First-principles data

Compound & Symmetry & Functional & Result \\
\hline
CuBeGaSe3 & Cm & r2SCAN & band gap's slope at 300 K -0.39 meV/K; band gap's zero point shift -91 meV; band gap's shift at 300 K -163 meV; band gap's change from 0 to 300 K -72 meV; mean electronic permittivity 7.70 \\
Li6 N4 W1 & P4₂/nmc & r2SCAN & band gap's slope at 300 K (by vibrations at a fixed lattice) -0.41 meV/K; band gap's zero point shift (by vibrations at a fixed lattice) -421 meV; band gap's shift at 300 K (by vibrations at a fixed lattice) -474 meV \\
Ge1 Sc2 Te4 & C2/m & r2SCAN & band gap's slope at 300 K 0.00 meV/K; band gap's zero point shift -29 meV; band gap's shift at 300 K -23 meV; band gap's change from 0 to 300 K 6 meV; mean electronic permittivity 15.20 \\
Sc2 Se3 & Fddd & r2SCAN & band gap's slope at 300 K (by vibrations at a fixed lattice) -0.11 meV/K; band gap's zero point shift (by vibrations at a fixed lattice) -69 meV; band gap's shift at 300 K (by vibrations at a fixed lattice) -83 meV \\